| Formula | Space group | Functional | Calculated band gap E$_{g}$ [eV] | measured |
|---|---|---|---|---|
| SiO2 | I41/amd | ωB97X | 13.90 | SiO2 (phase not stated): band gap = 9.0 eV (300 K) |